Simulation summary

compound & symmetry & system & functional & remark & workfunction [eV] \\
\hline
Au$_5$Cu$_2$ & C2/c & (100) slab, 12.6 Å thick film & PBEsol & - & 4.89 \\
CuAl2Se4 & I-42m & (101) surface, 14.3 Å film & HSE06 & - & 6.15 \\
Os$_2$B$_3$ & P6$_3$/mmc & (10-10) slab, 10.1 Å thick film & HSE06 & - & 5.23 \\
TiSi2-type RuAl$_2$ & - & (001) slab, 4.4 Å thick film & rSCAN & doubtful & 4.63 \\
Pd$_4$Au$_2$Cu$_5$ & C2/m & (100) slab, 19.2 Å thick film & PBEsol & - & 4.81 \\
TiAg$_2$Cu$_3$Al$_4$ & Cm & (010) slab, 4.1 Å thick film & r2SCAN+D3(BJ)-ATM & - & 4.43 \\
SrRhGe$_3$ & I4mm & (100) slab, 6.6 Å thick film & r2SCAN & - & 3.76 \\
RhNiCuGa & F-43m & (110) surface, 6.1 Å film & HSE06 & - & 4.90 \\